DFT results

[r²SCAN] La2Pd5Ga4 [Fmmm]: CIELAB lightness = 77, a* = 2, b* (CIELAB color) = 10, chroma (C*ab) = 10
[r2SCAN+rVV10] SrCuBi₂ [P4/nmm, no. 129]: CIELAB lightness = 66, a* = 23, b* (CIELAB color) = 0.00, chroma (C*ab) = 23
[r2SCAN+rVV10] BaAlBi₂ [Cmcm, no. 63]: CIELAB lightness = 75, a* = 0.00, b* (CIELAB color) = -1, chroma (C*ab) = 1
[r²SCAN] Mg₃Rh₂In₂ [R-3m, no. 166]: CIELAB lightness = 75, a* = 2, b* (CIELAB color) = 3, chroma (C*ab) = 4
[r²SCAN] Ti₃Ru₂Pt [P4/mmm, no. 123]: CIELAB lightness = 77, a* = 1, b* (CIELAB color) = -3, chroma (C*ab) = 3
[r²SCAN] SrZrRh [P4/nmm, no. 129]: CIELAB lightness = 70, a* = 2, b* (CIELAB color) = -5, chroma (C*ab) = 5
[r²SCAN] Mg4In7Sn [P-1]: CIELAB lightness = 95, a* = 0.00, b* (CIELAB color) = -1, chroma (C*ab) = 1
[r2SCAN+rVV10] La₄SnBiSe₂ [P2/m, no. 10]: CIELAB lightness = 65, a* = -3, b* (CIELAB color) = 1, chroma (C*ab) = 3
[r²SCAN] Sc₄CNS₂ [P2/m, no. 10]: CIELAB lightness = 62, a* = -6, b* (CIELAB color) = -2, chroma (C*ab) = 7
[r²SCAN] Mg₃Pd₂Zn₇ [R-3m, no. 166]: CIELAB lightness = 88, a* = 1, b* (CIELAB color) = 5, chroma (C*ab) = 5
[r²SCAN] YNi₂Ge [Pnma, no. 62]: CIELAB lightness = 80, a* = -1, b* (CIELAB color) = 9, chroma (C*ab) = 9
[r²SCAN] LaY₂MgN [P4/mmm, no. 123]: CIELAB lightness = 79, a* = -8, b* (CIELAB color) = 9, chroma (C*ab) = 12
[r²SCAN] AuSnIrSe₃ [Cmcm, no. 63]: CIELAB lightness = 72, a* = 0.00, b* (CIELAB color) = 3, chroma (C*ab) = 3
[r²SCAN] osmium ditelluride [Pa-3, no. 205]: CIELAB lightness = 74, a* = -1, b* (CIELAB color) = 0.00, chroma (C*ab) = 1
[r²SCAN] V₃RhIr₂ [P4/mmm, no. 123]: CIELAB lightness = 84, a* = -1, b* (CIELAB color) = 0.00, chroma (C*ab) = 2
[r²SCAN] TaNb2Pd [Cmmm]: CIELAB lightness = 84, a* = 1, b* (CIELAB color) = 7, chroma (C*ab) = 7
[r²SCAN] SrAu₄ [I4/mmm, no. 139]: CIELAB lightness = 82, a* = -7, b* (CIELAB color) = 6, chroma (C*ab) = 10
[r²SCAN] SrCaAu2P2 [P-3m1]: CIELAB lightness = 73, a* = -2, b* (CIELAB color) = 1, chroma (C*ab) = 3
[r²SCAN] Ag₂Zn₅Ga [I4mm, no. 107]: CIELAB lightness = 91, a* = 2, b* (CIELAB color) = 0.00, chroma (C*ab) = 2
[r²SCAN] Mg₂RhAu₆ [C2/m, no. 12]: CIELAB lightness = 84, a* = -1, b* (CIELAB color) = 5, chroma (C*ab) = 5
[r2SCAN+rVV10] ZnSnBiSb [R3m]: CIELAB lightness = 70, a* = 0.00, b* (CIELAB color) = -7, chroma (C*ab) = 7
[r²SCAN] Y₆Pt₅Au [Cmmm, no. 65]: CIELAB lightness = 73, a* = -2, b* (CIELAB color) = 18, chroma (C*ab) = 18
[r²SCAN] Mg₅Pt₃ [I4/mcm, no. 140]: CIELAB lightness = 80, a* = 4, b* (CIELAB color) = 1, chroma (C*ab) = 4
[r²SCAN] Ti₃NiGa₂C [Fd-3m, no. 227]: CIELAB lightness = 75, a* = 3, b* (CIELAB color) = 4, chroma (C*ab) = 5
[r²SCAN] Sr3Ni4Al2 [C2/m]: CIELAB lightness = 78, a* = 1, b* (CIELAB color) = 2, chroma (C*ab) = 3
[r²SCAN] Rh₄Ga₃Si [I4/mmm, no. 139]: CIELAB lightness = 75, a* = 1, b* (CIELAB color) = 2, chroma (C*ab) = 2
[r²SCAN] SrNiSiN [P4/nmm]: CIELAB lightness = 65, a* = -2, b* (CIELAB color) = 11, chroma (C*ab) = 11
[r²SCAN] Hf₂IrPd [Cmcm, no. 63]: CIELAB lightness = 75, a* = 2, b* (CIELAB color) = 8, chroma (C*ab) = 8
[r²SCAN] LuNiC2 [Amm2]: CIELAB lightness = 70, a* = 0.00, b* (CIELAB color) = 10, chroma (C*ab) = 10
[r²SCAN] Ta₄AlC₂As [P-6m2, no. 187]: CIELAB lightness = 75, a* = 1, b* (CIELAB color) = 1, chroma (C*ab) = 1
[r²SCAN] Sr₂Ir₂Zn₃Ga [Cm, no. 8]: CIELAB lightness = 81, a* = -2, b* (CIELAB color) = 5, chroma (C*ab) = 5
[r²SCAN] FeNi5 [Cmmm]: CIELAB lightness = 86, a* = 0.00, b* (CIELAB color) = 0.00, chroma (C*ab) = 1